Calculated properties

| Crystal | Symmetry | Theory | Result |
|---|---|---|---|
| Ag2Pd9Sb | P4/mmm | r2SCAN | maximum ρλ over the transport axes 19.4 ×10⁻¹⁶ Ω m² |
| Al3Fe3V2 | Immm | r2SCAN | ΔE_f -0.2 eV per atom |
| BCrW | Pnma | r2SCAN | net spin moment 0.0 μ_B/atom |
| VRh4Zn3 | Pmmm | r2SCAN | elastic stiffness constant C44 54.9 GPa; elastic stiffness constant C55 110 GPa; elastic stiffness constant C66 104 GPa |
| BaBiO4Rb | I4mm | r2SCAN | avg. Bader vol. (Rb) 23.8 Å^3; avg. Bader vol. (Ba) 25.4 Å^3; avg. Bader vol. (Bi) 12.5 Å^3; avg. Bader vol. (O) 15.5 Å^3 |
| MgGaAs | C2 | r2SCAN | average volume per atom 22 Å^3/atom |
| In9Mg2Sr | P4/mmm | r2SCAN | absorption cross section per unit volume of a small sphere in water from 400 to 700 nm 6.8 μm²/μm³; absorption cross section per unit volume of a small sphere in water from 700 to 1350 nm 1.2 μm²/μm³ |
| Al2Po3 | Imm2 | r2SCAN+rVV10 | m_e*[100] 0.072 m_0; electron effective mass m_e* along the c direction 0.10 m_0; electron effective mass along the b axis 0.13 m_0 |